Simulation summary

Calculations on ScHf₃Zr₂ [P6̄2m, #189] with DFT (PBEsol) yield a ρ0λ within the basal plane of 18.31 10⁻¹⁶ Ω m², a ρλ figure of merit for c-axis transport of 21.26 10⁻¹⁶ Ω m², a ν (Hill average) of 0.268, a polycrystalline longitudinal sound velocity of 4.238 km s⁻¹, a transverse wave speed cT in a polycrystalline solid of 2.388 km s⁻¹ and a θD from elastic constants of 282.2 K. Calculations on Ta2Al [P-62m] with HSE06 hybrid DFT yield a lowest q = 0 optical phonon frequency ν_opt (minus sign if imaginary) of -135.8 cm⁻¹. With MS-PBEl, we obtain for TlLiCu2Br4 [I222] a calculated minimum direct band gap of 2.659 eV. With DFT (PBEsol), we obtain for Ba₂B₂S₅ [P1, #1] an average volume per atom of 28 Å³ per atom.